{"formula": "Si", "case": "substitutional S next to substitutional Zn, charge +1, spin 1/2, about Cs symmetry, nucleus: Si with 3 Si at 2.32 to 2.36 Å and 1 Zn at 2.41 Å, with the most spin, mean of 2 alike", "xc": "PBEsol on HSE06 geometries", "remark": "probably depends on the cell's size; the isotropic part lacks core polarization", "Fermi-contact hyperfine coupling a for silicon-29 [MHz]": -33.4, "²⁹Si anisotropic hyperfine parameter b (with A∥ = a + 2b) [MHz]": -12.2}
{"formula": "3C-SiC", "sg": "No. 216", "case": "Ag incorporated on the Si sublattice, 3C polytype, charge 0, spin 3/2, about Td symmetry, nucleus: Si with 4 C at 1.89 Å, 5.34 Å from the atom with the most spin, mean of 12 alike", "xc": "DD-PBE0 on HSE06 geometries", "remark": "the isotropic part lacks core polarization", "Fermi-contact hyperfine coupling a for silicon-29 [MHz]": 0.47, "²⁹Si anisotropic hyperfine parameter b (with A∥ = a + 2b) [MHz]": -0.05}
{"formula": "β-Si3N4", "case": "Al incorporated on the Si sublattice next to Ti incorporated on the Si sublattice, charge 0, spin 1/2, about C1 symmetry, nucleus: Si with 4 N at 1.72 to 1.77 Å, 1.77 Å from the atom with the most spin, the lower in isotropic coupling's size of 2 such", "xc": "r2SCAN on HSE06 geometries", "remark": "the isotropic part lacks core polarization", "Fermi-contact hyperfine coupling a for silicon-29 [MHz]": 22.7, "²⁹Si anisotropic hyperfine parameter b (with A∥ = a + 2b) [MHz]": 0.22}
{"formula": "α-quartz SiO2", "sg": "No. 154", "case": "Tc incorporated on the Si sublattice, charge -1, spin 2, about C2 symmetry, nucleus: Si with 4 O at 1.57 to 1.63 Å, 3.29 Å from the atom with the most spin, mean of 2 alike", "xc": "HSE06", "remark": "the isotropic part lacks core polarization", "Fermi-contact hyperfine coupling a for silicon-29 [MHz]": -8.79, "²⁹Si anisotropic hyperfine parameter b (with A∥ = a + 2b) [MHz]": -0.74}
{"formula": "zircon-type HfSiO4", "case": "Ti incorporated on the Hf sublattice next to a Hf vacancy defect, charge -1, spin 1/2, about C1 symmetry, nucleus: Si with 4 O at 1.63 Å, 3.41 Å from the atom with the most spin", "xc": "PBEsol on HSE06 geometries", "remark": "this charge is never the stable one; the isotropic part lacks core polarization", "Fermi-contact hyperfine coupling a for silicon-29 [MHz]": 1.81, "²⁹Si anisotropic hyperfine parameter b (with A∥ = a + 2b) [MHz]": -0.28}
{"formula": "zinc-blende SiGe", "sg": "No. 216", "case": "Ni incorporated on the Si sublattice, an ordered alloy, charge -2, spin 1, about C3v symmetry, nucleus: Si with 4 Ge at 2.37 to 2.41 Å, 3.84 Å from the atom with the most spin, mean of 3 alike", "xc": "DD-PBE0 on HSE06 geometries", "remark": "the isotropic part lacks core polarization", "Fermi-contact hyperfine coupling a for silicon-29 [MHz]": -8.85, "²⁹Si anisotropic hyperfine parameter b (with A∥ = a + 2b) [MHz]": -1.34}